Calculated properties

At the r2SCAN molecular dynamics level, the recoil ejection of SiBr from the surface of HBr-modified Si(100) (0.8 HBr nm⁻² added to the bare p(2×2) buckled-dimer surface) (COM kick to SiBr along the outward normal, E_recoil = 17.86 eV, 3 Si-Si bonds to slab, group's Si at depth 2.09 Å from topmost atom, A_cell = 1.18 nm², T = 0 K, one run) shows a kinetic energy of the SiBr along the normal (at 9.28 fs) of 16.91 eV, a kinetic energy of the SiBr along the normal (at 18.97 fs) of 14.81 eV, a kinetic energy of the SiBr along the normal (at 28.92 fs) of 12.79 eV, a kinetic energy of the SiBr along the normal (at 39.22 fs) of 11.53 eV, a kinetic energy of the SiBr along the normal (at 51.72 fs) of 10.46 eV and a kinetic energy of the SiBr along the normal (at 62.96 fs) of 9.57 eV.